amorphous SiO2 with an amorphous ZrO2 overlayer, Zr atom (bonded to 6 O at 1.95 to 2.46 Å and 1 H at 1.98 Å; bonded to the added H; 1.4 Å into the amorphous ZrO2 from the interface) at interstitial H (charge -1; 3.1 Å into the amorphous ZrO2 from the interface) in a stack
functional: PBEsol ΔSCF on HSE06 geometries
remark: atoms' shifts narrowly missed their lab check; one small model of the interface
Zr 3d binding energy shift with respect to the same atom without the defect: -0.54 eV
Zr 3d initial-state shift referenced to the same atom without the defect: -0.40 eV
final-state component of the Zr 3d CLS vs. the same atom in the defect-free cell: -0.14 eV

monoclinic hafnium(IV) oxide in P2_1/c, Zr-Sc pair (Zr_Hf–Sc_Hf), charge -1, atom: Zr with 7 O at 2.02 to 2.28 Å, part of the defect
functional: HSE06 ΔSCF on r2SCAN geometries
remark: such values missed their lab check, which had only other elements
Zr 3d binding energy minus that of zirconium substituting for hafnium in charge state 0: -0.28 eV

ordered Hf0.5Zr0.5O2 in Pc, vacancy-Ta pair (V_O–Ta_Hf), polar orthorhombic phase, Hf and Zr in alternate (001) planes, charge +3, on the O site with 2 Hf at 2.13 to 2.25 Å and 2 Zr at 2.13 to 2.26 Å, atom: Zr with 6 O at 2.02 to 2.24 Å, 2.3 Å from the defect
functional: r2SCAN ΔSCF
remark: such values missed their lab check, which had only other elements
Zr 3d core-level shift relative to the perfect crystal: 0.44 eV
Zr 3d BE shift due to initial-state effects, relative to the perfect lattice: 0.44 eV
final-state contribution to the Zr 3d core-level shift relative to the perfect crystal: 0.00 eV

o-Hf0.5Zr0.5O2(100)/a-SiO2 heterostructure, Zr atom (bonded to 7 O at 1.99 to 2.71 Å; 6.9 Å from the defect's centre; 1.3 Å into the orthorhombic Hf0.5Zr0.5O2 from the interface) at interstitial H (charge +1; 1.0 Å into the amorphous SiO2 from the interface) in a stack
functional: r2SCAN ΔSCF on HSE06 geometries
remark: atoms' shifts narrowly missed their lab check; one small model of the interface; the alloy is an ordered stand-in
Zr 3d binding energy shift with respect to the same atom without the defect: 0.13 eV